Zr15WO9N16 in R3, #146 by r2SCAN => calculated E_g (direct) 2.42 eV
Ba2Ac2GeS3(001) in Pmma, #51 by r²SCAN+rVV10 => γ_surf 0.43 J/m²